First-principles data

* beta-Si3N4 (P63/m), Pt on Si's site, charge -1, spin 1/2, about C1 symmetry, nucleus: Pt with 4 N at 1.97 to 2.12 Å, part of the defect and with the most spin: PBEsol on HSE06 geometries (remark: transition-metal guests' couplings missed their lab check; much of the isotropic part may be the PAW potential's error; the orbital term is left out, and may be large) isotropic hfcc for ¹⁹⁵Pt -285 MHz